Simulation summary

Formula  Symmetry  Case  Method  Remark  Result
BaPb3Ca4Te8  I4/mmm  -  WC  -  calculated band gap 1.30 eV
RbCl2F  P4/mmm  -  DFT (PBEsol)  -  elastic constant C11 29.47 GPa; elastic constant C12 12.59 GPa; elastic constant C13 5.84 GPa; elastic constant C33 92.32 GPa; elastic constant C44 -0.24 GPa
TaNb4Mn5  P4/mmm  (101) surface, 5.9 Å film  N12  doubtful: it includes the strain energy of another functional's geometry  surface energy 3.39 J/m2
TiMo2SiC4  P3m1  neutral vacancy on the C sublattice (next to 1 Mo and 3 Ti), vs. pure elements, 32 atoms/cell  DFT (PBEsol)  doubtful: the cell, or its vacuum, may be too small for this result  formation energy 0.89 eV
ordered Hf0.25Zr0.75S2  P2/m  ultrathin sheet, N = 2 layers  HSE06+D3(BJ)  -  ionization energy 7.06 eV
SrRhO6I  P312  -  MACE-MPA-0 (machine-learned potential)  -  lowest optical phonon at the zone centre (negative if imaginary) 111.0 cm⁻¹
Ac2Cu2O5  C2/m  (110) surface, 7.8 Å film  HISS  -  calculated smallest direct gap 2.381 eV
Mg6Si2N  Fm-3m  Sn on the Mg site, 1 of 48 replaced  r2SCAN meta-GGA  -  density of states within about 0.4 eV of the Fermi level 0.302 states/eV per atom
Ti5Al2CN2  R-3m  Bi substituting for Ti (next to 6 N), 1 in 20  r2SCAN meta-GGA  -  substitution energy 10.03 eV
T′-lanthanum cuprate  -  -  PBEsol+DMFT  -  largest lasting moment of a d shell in the paramagnet 0.152 μB; largest instantaneous moment of a d shell 0.728 μB
La2Zn2Al3  Cmcm  -  HSE06 hybrid DFT  -  formation energy -0.48 eV/atom
Hf2WSi2  P4/mbm  -  r2SCAN meta-GGA  -  volume 16.5 Å³/atom